According to DFT-LDA, ZrPo (#194) (ε_[1-100] = +1%, uniaxial) (remark: doubtful) has a mean Fermi velocity of 3.146 10⁵ m/s.